Computed values

crystal & symmetry & case & theory & remark & result \\
\hline
interstitial H in amorphous InGaZnO4 & - & charge -1, as a hydroxyl whose O is bonded to Zn at 1.94 Å, Ga at 1.94 Å, with the next O 1.67 Å from H & r²SCAN & a learned potential made the glass; this method's wavenumbers just missed their lab check & ω(O-H), harmonic stretch 3124 cm⁻¹; d(O–H) 0.994 angstrom; net atomic charge of H from Bader analysis 0.62 e \\
first intermediate in the aqueous cleavage of the Si-N bond of Si(NH2)3-NH2 (a cluster model of silicon nitride) by F⁻ with NH4⁺ & - & 3 further explicit waters, etchant at 1 mol/L, its parts already together, associative path; at this point: adduct & ωB97M-V/SMD//B3LYP-D4 & - & Si–N(leaving group) Wiberg bond index 0.73; net atomic charge of the silicon centre from intrinsic atomic orbitals 1.77 e; leaving N atom charge (IAO) -1.01 e; new-bond Si–F Wiberg index 0.48 \\
amorphous SiO2 with 4.1 OH per nm² & - & reaction OctPO3H2 → C8H18O3P* + H* (by O-H scission, opening one of the surface's Si-O bonds; OctPO3H2 = octylphosphonic acid), 2.90 nm² cell & rev-vdW-DF2//r2SCAN+rVV10 & not checked against measurements; one patch of a glass that a learned potential made; the slab has a lower form & ΔE$_{rxn}$ (separated reactants → adsorbed products) -1.59 eV \\
wurtzite AlN & - & substitutional P impurity at the N site, charge +3, spin 1/2, about C1 symmetry, nucleus: Al with 4 N at 1.87 to 2.01 Å, 3.06 Å from the atom with the most spin & HSE & a lower, rearranged state exists; the isotropic part lacks core polarization & smallest-magnitude principal component of A(²⁷Al) 10.3 MHz; intermediate-magnitude principal component of A(²⁷Al) 10.9 MHz; principal ²⁷Al hyperfine coupling of largest magnitude 15.8 MHz \\
rutile GeO2 & P42/mnm & Si on Ge's site & DD-RSH-CAM & - & most positive stable charge 2 e; lowest thermodynamically stable charge state 0.00 e \\
Mn/1T-ZrS$_2$ monolayer with one upper-face S monovacancy (one Mn atom, no substrate) & - & landing site for approach from below & r2SCAN+rVV10 & the spin state depends on the k-mesh & Hirshfeld spin moment of Mn 3.31 μ_B; net spin magnetization 1 μ_B \\
uncovered (111) face of iridium & - & O atom (in C4MoO4; bonded to C; O-C 1.17 Å; one of 2 alike) of reacted Mo(CO)6 (split into C4MoO4 (on Ir) and 2 × CO (on Ir)), adsorbate coverage of 0.98 per nm² & RPBE ΔSCF on r2SCAN+rVV10 geometries & its lab check passed, but had no case like this; other products may be lower & O 1s binding energy (referenced to the Fermi level, calibrated to one measured line) 530.86 eV \\
beta-N$_4$Si$_3$ & P6$_3$/m & substitutional Ir impurity at the Si site, spin magnetic moments of 0 and 1 μB in charge states +1 and 0, respectively & HSE & such barriers missed their lab check, and real ones can be far lower & classical hole capture barrier at charge 0 from the configuration coordinate diagram 0.30 eV; hole capture barrier from Marcus theory (initial charge state 0) 0.24 eV \\
aqueous conversion of [Cd(C3H2O4)(H2O)6] (distorted capped trigonal prismatic, singlet, ligand bound by 1 carboxyl O) to [Cd(C3H2O4)(H2O)5] (octahedral, singlet, ligand bound by 1 carboxyl O) & - & balanced by liquid water; ligand, in any protonation state: malonate & r2SCAN-D4/SMD//B3LYP-D4 with no outer waters & not checked against measurements & standard Gibbs energy change (ΔG°, 25 °C) -5.0 kJ/mol \\
polar orthorhombic (Pca21) HfO2 & - & (011) film at 0% biaxial strain, lowest unconstrained path found for polarization reversal in 32 formula units & GGA-PBEsol & not checked against measurements & ferroelectric switching energy barrier 52.3 meV per formula unit \\
gaseous 1,3,5-C6H3F3⁻ & - & doublet, anion of: 1,3,5-trifluorobenzene & ωB97X-D3(BJ) & the ion is at best metastable & length of the shortest C-F bond 1.377 angstrom; largest bond distance r(C–F) 1.439 angstrom; shortest C–C bond length 1.363 angstrom; longest C–C bond distance 1.439 angstrom; length of the shortest C-H bond 1.080 angstrom; largest bond distance r(C–H) 1.085 angstrom \\
one Zn atom on free-standing monolayer h-BN with a divacancy & - & where it lands, in a periodic sheet of 70 atoms & r2SCAN+rVV10 & - & highest occupied level relative to vacuum on the atom side -5.86 eV; lowest unoccupied molecular orbital (LUMO) energy with respect to the vacuum on the atom's side of the sheet -2.43 eV \\
the reaction Ru(EtCp)* → Ru(cyclo[C(CHCH3)CHCHCHCH])* + H* on Al-terminated RuAl(100) & - & - & harmonic transition-state theory on RPBE//rev-vdW-DF2 & - & log10(k$_1$/s⁻¹), forward step, T = 200 °C 0.6; log10(k$_1$/s⁻¹), forward step, T = 300 °C 2.8; log10(k$_1$/s⁻¹), forward step, T = 400 °C 4.3; log10 of the site-normalized backward rate constant in s⁻¹ at unit coverages, 300 °C 9.0 \\
uncovered (110) face of tungsten & - & C atom (in C8H10O2Ru; bonded to 3 C and Ru; one of 2 alike) of reacted tricarbonyl(2,3-dimethylbutadiene)ruthenium (split into C8H10O2Ru (on W) and CO (on W)), adsorbate coverage of 0.88 per nm² & RPBE ΔSCF on r2SCAN+rVV10 geometries & its lab check passed, but had no case like this; other products may be lower; a charge-transfer final state, so the main line may lie higher & C 1s binding energy (referenced to the Fermi level, calibrated to one measured line) 284.77 eV \\
benzene adsorbed on bare monoclinic ZrO2(-111) & - & non-dissociative adsorption, θ = 0.75 nm⁻² & r2SCAN+rVV10 & - & net atoms-in-molecules (Bader) charge on the adsorbate 0.05 e; vacuum level shift upon adsorption -0.43 eV \\
surface reaction between RuCl2(CO)3* and SiH3* giving RuCl(CO)3* and SiH3Cl* on ruthenium (0001) & - & - & harmonic transition-state theory on rev-vdW-DF2 & this method missed its lab check on barriers; only an estimate, as no saddle converged; a reactant or product has no intact minimum & log10 k$_{fwd}$ (s⁻¹ per site, unit coverages) at 200 °C 2.2; log10 k$_{fwd}$ (s⁻¹ per site, unit coverages) at 300 °C 3.9; log10 k$_{fwd}$ (s⁻¹ per site, unit coverages) at 400 °C 5.0 \\